Simulation summary

According to PBEsol, the (101) surface of Ti3Ru2 in P4/mmm (11.9 Å film) has a near-Fermi-level density of states (DOS, window half-width ≈ 0.2 eV) of 0.788 states/eV per atom.